Computed values

Calculations on Fd$\bar{3}$m C (110) with a R$\bar{3}$m GaGeTe (0001) overlayer with r2SCAN+rVV10 yield a d$_{min}$ (film–substrate) of 2.37 Å.
Calculations on C2/m Al$_2$O$_3$ (100) with a P6/mmm YB$_2$ (11$\bar{2}$0) overlayer with r2SCAN+rVV10 yield a d$_{min}$ (film–substrate) of 2.27 Å and an interfacial dipole shift of -0.194 eV.
With r2SCAN+rVV10, we obtain for P6$_3$/mmc NiSb (0001) with a P6$_3$/mmc Pt$_2$Si$_3$ (0001) overlayer, fit 4 a d$_{min}$ (film–substrate) of 2.16 Å and a contact potential difference (CPD) of -0.140 eV.
With r2SCAN+rVV10, we obtain for P6$_3$/mmc SrIn$_2$P$_2$ (0001) with a Fm$\bar{3}$m Cu (110) overlayer a d$_{min}$ (film–substrate) of 2.54 Å and an interfacial dipole shift of 0.0331 eV.
With r2SCAN+rVV10, we obtain for I$\bar{4}$2d CuGaTe$_2$ (103) with a P6$_3$/mmc NbSe$_2$ (0001) overlayer a d$_{min}$ (film–substrate) of 2.34 Å and an interfacial dipole shift of 0.949 eV.
Calculations on I4$_1$/amd BaCu$_2$O$_2$ (101) with a Cmcm Hf$_3$AlN (021) overlayer with r2SCAN+rVV10 yield a d$_{min}$ (film–substrate) of 1.89 Å and an interfacial dipole shift of 2.40 eV.
With r2SCAN+rVV10, we obtain for R$\bar{3}$m KPrTe$_2$ (10$\bar{1}$1) with a Fm$\bar{3}$m PrH$_2$ (111) overlayer, fit 4 a d$_{min}$ (film–substrate) of 2.32 Å and an interfacial dipole shift of -0.103 eV.
Calculations on Fm-3m Pd(100) on Ia-3 Lu2O3(110), fit 2 with r2SCAN+rVV10 yield a d$_{min}$ (film–substrate) of 2.13 Å and an interfacial dipole shift of 1.93 eV.
Calculations on P6$_3$22 CaTa$_4$O$_{11}$ (11$\bar{2}$0) with a Pnma Ni$_2$Si (001) overlayer with r2SCAN+rVV10 yield a d$_{min}$ (film–substrate) of 1.65 Å.
Calculations on P$\bar{3}$m1 SnS$_2$ (0001) with an I4/m Ti$_5$Te$_4$ (110) overlayer with r2SCAN+rVV10 yield a d$_{min}$ (film–substrate) of 2.54 Å and an interfacial dipole shift of -1.50 eV.
With r2SCAN+rVV10, we obtain for P4/nmm PrSF (001) with a Fm$\bar{3}$m Pt (100) overlayer, fit 2 a d$_{min}$ (film–substrate) of 2.24 Å and an interfacial dipole shift of 0.890 eV.
With r2SCAN+rVV10, we obtain for P4$_2$/nmc HfO$_2$ (100) with a Fm$\bar{3}$m Cu (110) overlayer, fit 2 a d$_{min}$ (film–substrate) of 1.98 Å and an interfacial dipole shift of 1.54 eV.